Simulation summary

Within r²SCAN, Sc on Ga's site next to Sc on Ga's site in wurtzite GaN (P63mc) (charge 0) (remark: such values missed their lab check, which had only other elements) is found to have a Ga 2p XPS binding energy shift from the pristine host (initial-state approximation, one atom 2.8 Å away from the defect center) of -0.03 eV, a Ga 2p XPS binding energy shift from the pristine host (initial-state approximation, one atom 4.0 Å away from the defect center) of 0.07 eV, an initial-state chemical shift of the Ga 2p binding energy with respect to the defect-free host, averaged over 2 atoms located 4.2 Å from the center of the defect of 0.00 eV and an initial-state chemical shift of the Ga 2p binding energy with respect to the defect-free host, averaged over 2 atoms located 4.6 Å from the center of the defect of 0.01 eV.